Simulation summary

Q: What does transition-state theory on r²SCAN+rVV10 (no better than guessing on published processes) give for the initial uptake of tricarbonyl(trimethylenemethane)ruthenium after the inhibitor aniline (100 Pa; a layer with a one-molecule gap in each cell wherever it stays) on bare C54-TiSi2(001) substrate against an amorphous SiO2 substrate with 4.1 × 10¹⁴ OH/cm² (precursor at 10 Pa) (remark: this method missed its lab check on sticking probabilities; first steps on ideal surfaces, not a film's selectivity; one patch of a glass that a learned potential made; the limits are for a further step that takes 1 s or no time; the reference surface relaxed to a lower form; the slab has a lower form; this approach missed its lab check on selectivity; uptake on TiSi2(001) is rough)?
A: The lower bound on log₁₀(r_TiSi2(001)/r_SiO2) at 150 °C is -16.1, the lower bound on log₁₀(r_TiSi2(001)/r_SiO2) at 250 °C is -15.7, the lower bound on log₁₀(r_TiSi2(001)/r_SiO2) at 350 °C is -15.3, the upper-bound log10 uptake-rate ratio TiSi2(001)/SiO2 at 150 °C is -6.4, the upper-bound log10 uptake-rate ratio TiSi2(001)/SiO2 at 250 °C is -3.8 and the upper-bound log10 uptake-rate ratio TiSi2(001)/SiO2 at 350 °C is -1.2.